{"compound": "MoI2_ads + H_ads → MoI_ads + HI_ads on the Si termination of hexagonal MoSi2(10-11)", "method": "optB88-vdW//rev-vdW-DF2", "remark": "this method puts whole depositions too far uphill", "ΔE_rxn (species adsorbed separately) [eV]": 1.39}
{"compound": "pristine Cu(111)", "system": "(cyclopentadienyl)tris(dimethylamido)hafnium adsorbed on a full inhibitor layer of butyl(dimethylamino)dimethylsilane (bound by SiMe2(nBu)(NMe2) → SiC8H20N* + ½ H2; 1.3 per nm²), less one molecule per cell,, A = 1.48 nm² per cell", "method": "optB88-vdW//r²SCAN+rVV10", "remark": "not checked against measurements", "adsorption energy of the intact molecule, negative when bound [eV]": -1.41}
{"compound": "indium gallium zinc oxide (InGaZnO4)", "space_group": "P2/m, no. 10", "system": "N at the O position neighboring Si at the Ga position, row-type Ga/Zn order, net charge 0, at the O position 1.90 Å from 2 Ga and between 1.99 and 2.34 Å from 2 Zn", "method": "DFT-r2SCAN", "remark": "such values missed their lab check", "oxygen 1s initial-state core-level shift (CLS) in binding energy with respect to the pristine crystal, for the one atom with the lower value among 2 inequivalent types 2.1 Å from the center of the defect [eV]": 0.14, "O 1s BE shift vs. defect-free bulk in the initial-state approximation (single atom 2.1 Å from the defect centre, higher-valued of 2 environments at this distance) [eV]": 0.39, "O 1s XPS binding energy shift from the pristine host (initial-state approximation, one atom 2.2 Å away from the defect center) [eV]": 0.38, "O 1s XPS binding energy shift from the pristine host (initial-state approximation, one atom 2.8 Å away from the defect center) [eV]": -0.69, "O 1s XPS binding energy shift from the pristine host (initial-state approximation, one atom 3.2 Å away from the defect center) [eV]": -0.07, "O 1s XPS binding energy shift from the pristine host (initial-state approximation, one atom 3.3 Å away from the defect center) [eV]": -0.06}
{"compound": "gas-phase reaction TaI5 + H2 → TaHI4 + HI", "method": "ωB97M(2)//PBE0-D3(BJ)", "remark": "not checked against measurements", "ΔH(298 K) of reaction [kJ/mol]": 97.1}
{"compound": "gas-phase reaction ScCl3(py) → ScCl3 + pyridine", "system": "py: pyridine", "method": "CCSD(T)//PBE0-D3(BJ)", "remark": "not checked against measurements", "bond dissociation enthalpy, ΔH_298 [kJ/mol]": 178.7}
{"compound": "H penetration into NiSi(010) (Ni/Si termination)", "system": "axes b < a < c, 1.7 H atoms/nm², from its most stable site up to 2.15 Å deep to that 2.15 to 4.3 Å deep", "method": "rev-vdW-DF2", "remark": "not checked against measurements", "E_a (overall, without ZPE) [eV]": 0.35, "ΔE_ZPE (transition state minus initial state) [eV]": -0.06, "pre-exponential factor at 300 °C [s⁻¹]": 1.3e+13}
{"compound": "clean AlN(10-10)", "system": "band of the free N-H stretch of weakly hydrogen-bonded NH2 bonded to Al and N (one mode per cell) at the reacting site after the step N2H4(g) → N2H3* + H* (at two bonded surface atoms (bare Al and bare N)), in-plane cell area of 1.2 nm²", "method": "rev-vdW-DF2", "remark": "the product may have lower forms", "band position (harmonic approximation) [1/cm]": 3324}
{"compound": "gallium nitride (GaN)", "system": "Tc at the Ga position, most stable geometry for each charge state", "method": "DFT-r2SCAN", "remark": "not checked against measurements", "P_min (q = +2, E_F at VBM), lowest principal value of the elastic dipole tensor P_ij (P > 0 for expansion) [eV]": 1.2, "intermediate principal value of the elastic dipole tensor (positive = expansive) for charge state +2, Fermi level at the VBM [eV]": 9.1, "P_max(q = +2, E_F = E_VBM), largest eigenvalue of the elastic dipole tensor (positive = expansion) [eV]": 9.1}
{"compound": "bare Ir(111)", "system": "Ti atom (bonded to 4 N, and to Ir of the surface) of intact adsorbed Ti(NMe2)4, coverage 0.98 per nm²", "method": "RPBE ΔSCF on r²SCAN+rVV10 geometries", "remark": "its lab check passed, but had no case like this; its calibration, in a metal, may not carry over; less sure for a transition metal in a compound", "Ti 2p3/2 binding energy (referenced to the Fermi level, calibrated to one measured line) [eV]": 455.11}
{"compound": "vacant O site near the interface of the HfO2/SiO2 stack on the (110) face of Si", "system": "0.6 Å into the amorphous SiO2 from interface 2, the first interface of SiO2 with HfO2, at a site bonded to 2 Hf + 1 Si", "method": "DFT-r2SCAN", "remark": "one site in one model; one charge is only metastable; not converged with the cell's size; the same calculation in HSE06 missed its lab check", "Fermi energy relative to the Si VBM at which charge states +2 and +1 are equally stable [eV]": 1.09}
{"compound": "pristine W(110)", "system": "iodoethane adsorbed, A = 1.13 nm² per cell", "method": "transition-state theory on rev-vdW-DF2//r²SCAN+rVV10", "remark": "this method missed its lab check on desorption", "molecular desorption activation energy from the local Arrhenius slope at 250 °C [eV]": 1.25, "log10 of the molecular desorption rate constant in s⁻¹ at 150 °C": 1.4, "log10 of the molecular desorption rate constant in s⁻¹ at 250 °C": 4.3, "log10 of the molecular desorption rate constant in s⁻¹ at 350 °C": 6.2, "log10 of the molecular desorption rate constant in s⁻¹ at 450 °C": 7.6}
{"compound": "C54 Si2Ti", "system": "Zn at the Ti position neighboring a vacant Ti site, in the most stable geometry along its diffusion pathway", "method": "DFT-r2SCAN", "remark": "not checked against measurements", "P_min, lowest principal value of the elastic dipole tensor P_ij (P > 0 for expansion) [eV]": -7.4, "second-largest principal component of the elastic dipole tensor (positive if the defect expands the lattice) [eV]": 0.3, "maximum eigenvalue of the elastic dipole tensor P_ij (positive = expansive) [eV]": 2.8}
{"compound": "reaction Pt(CH3)2(cod)* → Pt(CH2)(CH3)(cod)* + H* on Si-terminated PtSi(011) (axes b < a < c)", "system": "cod: 1,5-cyclooctadiene", "method": "harmonic transition-state theory on optB88-vdW//rev-vdW-DF2", "remark": "the same calculation in rev-vdW-DF2 missed its lab check on barriers; it probably has a faster way to split", "log10(k_f/s⁻¹) at 200 °C": 1.1, "log10(k_f/s⁻¹) at 300 °C": 3.1, "log10(k_f/s⁻¹) at 400 °C": 4.6, "log10 of the site-normalized backward rate constant in s⁻¹ at unit coverages, 300 °C": -2.9, "base-10 logarithm of the reactive sticking coefficient at 300 °C": 0.0}
{"compound": "isolated neutral N–S atom pair", "system": "lowest electronic state found, relative to the separated-atom limit", "method": "scalar-relativistic ωB97M-V", "remark": "not checked against measurements", "pair potential V(r) at r = 0.8 Å [eV]": 66.89, "pair potential V(r) at r = 0.9 Å [eV]": 34.71, "pair potential V(r) at r = 1 Å [eV]": 15.81, "pair potential V(r) at r = 1.1 Å [eV]": 5.099, "pair potential V(r) at r = 1.2 Å [eV]": -0.702, "pair potential V(r) at r = 1.3 Å [eV]": -3.597}
{"compound": "Si2N• dangling-bond center near the nitrided SiO2/Si(001) interface", "system": "1.9 Å into the amorphous SiO2 from interface 2, total charge -1, reaction: N-H → bare N + H in a nearby bond", "method": "HISS", "remark": "one path at one site in one model; the products have a lower arrangement; not checked against measurements", "barrier height for the reverse reaction [eV]": 0.25}
{"compound": "gallium arsenide (GaAs)", "space_group": "F-43m, no. 216", "system": "(111) coherent twin boundary, rotational twin, in-plane biaxial tension, ε = +2%, periodic array with 36 Å spacing", "method": "TASK on r²SCAN geometries", "remark": "not checked against measurements; a shift away from the gap comes only from the repetition", "calculated band-gap shrinkage [eV]": -0.012, "VBM shift relative to the perfect crystal [eV]": -0.003, "conduction band offset relative to the perfect crystal (positive upward) [eV]": 0.008}
{"compound": "beta-N4Si3", "system": "P interstitial defect, in the most stable geometry along its diffusion pathway", "method": "DFT-r2SCAN", "remark": "a rival form or path lies close; not checked against measurements", "P_min (q = +1, E_F at VBM), lowest principal value of the elastic dipole tensor P_ij (P > 0 for expansion) [eV]": 3.1, "intermediate principal value of the elastic dipole tensor (positive = expansive) for charge state +1, Fermi level at the VBM [eV]": 4.6, "P_max(q = +1, E_F = E_VBM), largest eigenvalue of the elastic dipole tensor (positive = expansion) [eV]": 15.2}
{"compound": "Si2Cl6 adsorbed on Si-terminated IrSi(011) (axes b < a < c)", "method": "detailed balance with unit sticking on optB88-vdW//rev-vdW-DF2", "remark": "the same calculation in rev-vdW-DF2 missed its lab check on binding energies", "log₁₀ of the desorption rate coefficient in s⁻¹ at 200 °C": 9.9, "log₁₀ of the desorption rate coefficient in s⁻¹ at 300 °C": 11.0, "log₁₀ of the desorption rate coefficient in s⁻¹ at 400 °C": 11.8}
{"compound": "a-In–Ga–Zn–O with cation ratio In:Ga:Zn = 1:1:4", "system": "Ga atom (with a share of the trapped electrons; neighbours O at 1.98, 2.04, 2.06 and 2.09 Å; nearest metal Zn at 2.57 Å; 1.59 Å from the defect) at an O vacancy (charge 0; the missing O was bonded to 1 In, 1 Ga and 2 Zn; nearest metals Ga at 1.6 Å, Zn at 1.7 Å, In at 2.4 Å, Zn at 2.6 Å and Zn at 3.3 Å)", "method": "HSE06 ΔSCF on r²SCAN geometries", "remark": "not checked against measurements; a learned potential made the glass", "Ga 2p XPS binding energy shift vs. the mean over Ga atoms in the defect-free film [eV]": -0.29}
{"compound": "formation of AlCl* and N(CH3)2* from Al(N(CH3)2)Cl* on the RuAl(100) surface terminated by aluminum", "method": "rev-vdW-DF2", "remark": "this method puts whole depositions too far uphill", "ΔE_rxn (species adsorbed separately) [eV]": 0.72}
{"compound": "an isolated pair of neutral C and Sc atoms", "system": "lowest electronic state found, relative to the separate atoms", "method": "scalar-relativistic ωB97M-V", "remark": "not checked against measurements", "pair potential V(r) at r = 0.35 Å [eV]": 829.1, "pair potential V(r) at r = 0.4 Å [eV]": 598.2, "pair potential V(r) at r = 0.45 Å [eV]": 446.4, "pair potential V(r) at r = 0.5 Å [eV]": 340.1, "pair potential V(r) at r = 0.6 Å [eV]": 197.2, "pair potential V(r) at r = 0.7 Å [eV]": 110.7}
{"compound": "isolated neutral Mo–Pb atom pair", "system": "lowest electronic state found, relative to the separated-atom limit", "method": "scalar-relativistic ωB97M-V", "remark": "not checked against measurements; lacks spin-orbit coupling, which matters here", "pair potential V(r) at r = 1.8 Å [eV]": 10.66, "pair potential V(r) at r = 2 Å [eV]": 3.642, "pair potential V(r) at r = 2.2 Å [eV]": 0.660, "pair potential V(r) at r = 2.4 Å [eV]": -0.527, "pair potential V(r) at r = 2.6 Å [eV]": -1.138}
{"compound": "adsorbed SiCH3 on the Ni-terminated (100) surface of δ-Ni2Si (axis convention b < a < c)", "method": "rev-vdW-DF2", "q_ads (Bader) [e]": 0.39, "ΔWF on adsorption, 1.05 nm² per adsorbate [eV]": -0.29, "highest harmonic vibrational frequency of the adsorbate [1/cm]": 3040}
{"compound": "B-decorated (21-31) twin boundary in hcp Ru", "system": "solute concentration at the boundary of 1 atom/0.93 nm²", "method": "DFT-PBEsol", "remark": "only its sign in r2SCAN was checked against measurements", "effect of solute on work of separation, per solute atom, Rice-Wang (positive = cohesion-enhancing, negative = embrittling), ground-state solute site on either fracture surface [eV]": 0.61}
{"compound": "gas-phase reaction BH2I → BHI + H", "method": "ωB97M(2)//PBE0-D3(BJ)", "remark": "not checked against measurements", "bond dissociation enthalpy, ΔH_298 [kJ/mol]": 435.5}
{"compound": "amorphous WO3, OH coverage 4.1 nm⁻² (native WOx model)", "system": "reaction [C4H12NSi]H* + MoCl5 → [C4H12NSi]MoCl4* + HCl at a full inhibitor layer of bis(dimethylamino)dimethylsilane (bound by SiMe2(NMe2)2 + 2 H* → SiC4H13N* + C2H7N; 2.0 per nm²), A = 1.46 nm² per cell", "method": "r²SCAN+rVV10", "remark": "one patch of a glass that a learned potential made; other bonds change too; the reference layer relaxed to a lower form", "transition-state Bader charge of the reacting H atom [e]": 0.40, "transition-state Bader charge of the reacting N atom [e]": -1.14, "transition-state Bader charge of the reacting Mo atom [e]": 2.11, "transition-state Bader charge of the reacting Cl atom [e]": -0.47}
{"compound": "gas-phase reaction Ge(CH2Ph)Cl3 → GeCl3 + CH2Ph", "method": "a collision-limit estimate on r²SCAN-D4//PBE0-D3(BJ)", "remark": "not checked against measurements", "log10(k∞,max/s⁻¹) at 200 °C": -7.3, "log10(k∞,max/s⁻¹) at 300 °C": -2.5, "log10(k∞,max/s⁻¹) at 400 °C": 0.9}
{"compound": "gaseous Zr(NMe2)", "method": "ωB97M-V//PBE0-D3(BJ)", "remark": "a ground state's spin is unsure", "electronic ground-state spin multiplicity": 2}
{"compound": "tetragonal (P42/nmc) ZrO2 with Ga on 6.25% of the cation sites and V on 6.25% of the cation sites", "system": "stress-free, one quasi-random Zr28Ga2V2O64 cell", "method": "DFT-HSE06", "remark": "the same calculation in r2SCAN+rVV10 missed its lab check; the tetragonal cell is distorted, and is tetragonal only on average", "tr(ε^S)/3 (static, relative)": 33.2, "smallest principal component of the clamped static dielectric tensor": 20.2, "intermediate principal value of the clamped static dielectric tensor": 36.6, "largest eigenvalue of the static dielectric tensor at fixed strain": 42.8}
{"compound": "one additional C atom incorporated in an amorphous WSi2 matrix", "system": "average over structural models, each at its lowest-energy site", "method": "DFT-r2SCAN", "remark": "a learned potential made the glass", "distance from C to the nearest host atom [Å]": 1.91, "coordination number of C": 5}
{"compound": "α-quartz O2Si", "system": "Ge at the Si position neighboring Ge at the Si position, charge -1, spin 1/2, about C1 symmetry, nucleus: Ge with 4 O at 1.72 to 1.75 Å, part of the defect, 2.87 Å from the atom with the most spin", "method": "DD-PBE0 on HSE06 geometries", "remark": "this charge is never the stable one", "⁷³Ge NQCC (eQV_zz/h) [MHz]": 42.5, "N↑ − N↓ in the atom's Voronoi cell [electrons]": 0.020}
{"compound": "tetragonal BaO3Ti", "system": "Mo at the Ti position", "method": "DFT-HSE06", "remark": "the perfect host is probably unstable at 0 K", "Mo–O nearest-neighbour bond length for charge -3 [angstrom]": 2.07, "off-center displacement of Mo (charge state -3) [angstrom]": 0.13}